Within SevenNet-l3i5 (machine-learned potential), a Co(Ni) center in NiPtRh2 in P4/mmm, #123 (1-in-8 replacement) is found to have a substitutional energy of -0.04 eV. C6CuFeK2N6 in P-1, #2 was studied in PBEsol+SOC, where its maximum spin magnetic moment on a single atom equals 0.591 μ_B and its maximum absolute local orbital moment equals 0.087 μ_B. Within PBEsol, the (110) surface plane of CoFe2Ni2Pt in P4mm, #99 (slab thickness = 5.5 Å) is found to have an E_surf of 2.54 J/m². A neutral V(In) center in Al5As5InP in P3m1, #156 (48-atom cell, μ_i = μ_i(pure element)) was studied in SCAN+rVV10 (remark: doubtful: it includes the strain energy of another functional's geometry), where its formation enthalpy equals 2.96 eV. AsCu3KPRb2 in R3m, #160 was studied in PBEsol, where its bulk modulus equals 25 GPa. Within HSE06, a Hf(Ca) center in Ca2Ge3Pd4Si in C222, #21 (1-in-6 replacement) is found to have an electronic density of states near the Fermi level (within about 0.4 eV) of 0.355 states/eV per atom. Within HISS, the (110) surface plane of MoO4Zr in I41/amd, #141 (slab thickness = 5.3 Å) is found to have a magnetic moment of 0.33 μB per atom. Within LDA, Ge2Hf2Ti in P4/mbm, #127 is found to have an electronic density of states near the Fermi level (within about 0.2 eV) of 0.873 states/eV per atom. C2Hf3N3Zr2 in Cm, #8 was studied in HSE06, where its electronic density of states near the Fermi level (within about 0.4 eV) equals 0.203 states/eV per atom. Within r2SCAN+D3(BJ)+SOC, an isolated sheet of SbScSeTe2 in C2/m, #12 (number of layers: 1) (remark: doubtful: it includes the strain energy of another functional's geometry) is found to have an enthalpy of formation of -0.87 eV/atom. The (101) surface plane of Cu5Ta in P4/mmm, #123 (slab thickness = 10.5 Å) was studied in HSE06 (remark: doubtful: it includes the strain energy of another functional's geometry), where its E_surf equals 1.81 J/m². A Nb(W) center (site 2 of 2) in MoSe8VW2 in Pmm2, #25 (1-in-4 replacement) was studied in HSE06, where its electronic density of states near the Fermi level (within about 0.4 eV) equals 0.277 states/eV per atom.